Computed values

[PBEsol] CrN in I4/mmm, +2.4% shear strain between [100] and [001]: average nearest-neighbor distance ⟨d_NN⟩ = 2.031 Å, minimum first-shell distance around N = 2.031 Å, longest N–neighbour distance in the first coordination sphere = 2.039 Å
[PBEsol] Ni3Pd3Sn2 in Pmm2, #25, with the lattice vectors of Ni3Cu3Sn2: average nearest-neighbor distance ⟨d_NN⟩ = 2.565 Å, average of the 12 shortest interatomic distances from the Pd site = 2.652 Å
[PBE] Ga5AlN4P2 in P3m1, -4.5% biaxial strain in the (0001) plane, other dimensions held: average nearest-neighbor distance ⟨d_NN⟩ = 1.993 Å, minimum first-shell distance around Ga = 1.935 Å, longest Ga–neighbour distance in the first coordination sphere = 2.202 Å
[PBE] C2Si2SnZr in Imm2, #44, with the lattice vectors of GeSi2C2Sn: average nearest-neighbor distance ⟨d_NN⟩ = 2.028 Å, average of the 2 shortest interatomic distances from the Zr site = 2.589 Å
[PBE] SnCl2 (tin(II) chloride), free-standing 2D crystal: average nearest-neighbor distance ⟨d_NN⟩ = 2.891 Å, thickness excluding van der Waals radii = 2.988 Å, unit-cell parameter a = 4.287 Å, average of the 6 shortest interatomic distances from the Sn site = 2.891 Å
[PBEsol] ZrTi7Si8 in Amm2, -2.4% biaxial strain in the (100) plane, other dimensions held: average nearest-neighbor distance ⟨d_NN⟩ = 2.562 Å, minimum first-shell distance around Si = 2.507 Å, longest Si–neighbour distance in the first coordination sphere = 3.007 Å
[PBEsol] ZrTiSi4 in Amm2, +3% biaxial strain in the (001) plane, other dimensions held: average nearest-neighbor distance ⟨d_NN⟩ = 2.591 Å, minimum first-shell distance around Si = 2.444 Å, longest Si–neighbour distance in the first coordination sphere = 3.121 Å
[PBE] CuOScSe in Pmm2, #25, with the lattice vectors of ScCuOTe: average nearest-neighbor distance ⟨d_NN⟩ = 2.203 Å, average of the 2 shortest interatomic distances from the Se site = 2.456 Å
[PBE] GdNaO2 in I41/amd, #141, biaxially strained by +3% in the (001) plane, cell otherwise fixed: average nearest-neighbor distance ⟨d_NN⟩ = 2.356 Å, minimum first-shell distance around O = 2.331 Å, longest O–neighbour distance in the first coordination sphere = 2.431 Å
[PBE] TiO2 in C2/c, on the lattice of GeO2: average nearest-neighbor distance ⟨d_NN⟩ = 1.813 Å, average of the 4 shortest interatomic distances from the Ti site = 1.815 Å
[PBE] La3FeO6 in P3m1, on the lattice of La3LuO6: average nearest-neighbor distance ⟨d_NN⟩ = 2.294 Å, average of the 4 shortest interatomic distances from the Fe site = 2.152 Å
[rev-vdW-DF2] SeTeW in P3m1, #156, biaxially strained by -3.6% in the (0001) plane, cell otherwise fixed: average nearest-neighbor distance ⟨d_NN⟩ = 2.603 Å, minimum first-shell distance around W = 2.528 Å, longest W–neighbour distance in the first coordination sphere = 2.708 Å
[PBEsol] AsCoO3 in R3c, #161, biaxially strained by +3% in the (0001) plane, cell otherwise fixed: average nearest-neighbor distance ⟨d_NN⟩ = 1.924 Å, longest O–neighbour distance in the first coordination sphere = 1.973 Å
[PBE] BiVO4 (bismuth orthovanadate) in P-4m2, #115, with the lattice vectors of BiTaO4: average nearest-neighbor distance ⟨d_NN⟩ = 2.080 Å, average of the 4 shortest interatomic distances from the V site = 1.948 Å
[LDA] Co6Fe5Ti in P2/m, #10, shear strain of +0.75% between the [001] and [010] directions: average nearest-neighbor distance ⟨d_NN⟩ = 2.385 Å, minimum first-shell distance around Fe = 2.373 Å, longest Fe–neighbour distance in the first coordination sphere = 2.848 Å
[PBE] Pb2BiTaO6 in P4/mmm, on the lattice of Ba2BiTaO6: average nearest-neighbor distance ⟨d_NN⟩ = 2.264 Å, average of the 12 shortest interatomic distances from the Pb site = 3.072 Å
[PBEsol] HfO6SnSr2 in I4/m, #87, with the lattice vectors of Sr2SnRuO6: average nearest-neighbor distance ⟨d_NN⟩ = 2.120 Å, average of the 6 shortest interatomic distances from the Hf site = 2.035 Å
[r²SCAN+D3(BJ)] In5Ga3Se8 in P3m1, +1.2% shear strain between [0001] and [1-100]: average nearest-neighbor distance ⟨d_NN⟩ = 2.577 Å, minimum first-shell distance around Ga = 2.508 Å, longest Ga–neighbour distance in the first coordination sphere = 2.614 Å
[r2SCAN] tiemannite (mercuric selenide), biaxially strained by +2.4% in the (111) plane, cell otherwise fixed: average nearest-neighbor distance ⟨d_NN⟩ = 2.712 Å, minimum first-shell distance around Hg = 2.712 Å, longest Hg–neighbour distance in the first coordination sphere = 2.724 Å
[PBE] wurtzite gallium(III) arsenide, biaxially strained by +3% in the (0001) plane, cell otherwise fixed: average nearest-neighbor distance ⟨d_NN⟩ = 2.521 Å, minimum first-shell distance around Ga = 2.521 Å, longest Ga–neighbour distance in the first coordination sphere = 2.544 Å
[PBE] C14 Laves phase TiFe2 in P63/mmc, +3.6% uniaxial strain along [0001], other dimensions held (remark: doubtful): average nearest-neighbor distance ⟨d_NN⟩ = 2.515 Å, minimum first-shell distance around Fe = 2.351 Å, longest Fe–neighbour distance in the first coordination sphere = 2.444 Å
[PBE] VZn3 in Pm-3m, #221, biaxially strained by -4.5% in the (001) plane, cell otherwise fixed: average nearest-neighbor distance ⟨d_NN⟩ = 2.582 Å, minimum first-shell distance around V = 2.582 Å, longest V–neighbour distance in the first coordination sphere = 2.644 Å
[PBEsol] GeNi2Ru in Fm-3m, #225, with the lattice vectors of RuNi2Sn: average nearest-neighbor distance ⟨d_NN⟩ = 2.586 Å, average of the 8 shortest interatomic distances from the Ge site = 2.586 Å
[PBE] 3C-carborundum, biaxially strained by +2.25% in the (110) plane, cell otherwise fixed: average nearest-neighbor distance ⟨d_NN⟩ = 1.915 Å, minimum first-shell distance around C = 1.915 Å, longest C–neighbour distance in the first coordination sphere = 1.935 Å